DFT results

When a self-trapped hole in tetragonal garnet calcium metagermanate is calculated with r²SCAN, the EST is 0.90 eV, the trap level above the valence band edge is 2.15 eV, the distortion energy E_dist is 1.25 eV and the activation energy for hopping is 0.40 eV.

We ran r2SCAN+rVV10 on a self-trapped electron in GaTeCl (Pnnm) (remark: no self-trapped carrier was found) and found that its EST is 0.00 eV.

We ran r2SCAN+rVV10 on a self-trapped hole in As2Se2S (C2/m) (remark: no self-trapped carrier was found) and found that its EST is 0.00 eV.

We ran r²SCAN on a self-trapped hole in Zn4O9As2 (P21/c) and found that its EST is 0.85 eV, its trap level above the valence band edge is 1.95 eV, its distortion energy E_dist is 1.10 eV and its activation energy for hopping is 0.40 eV.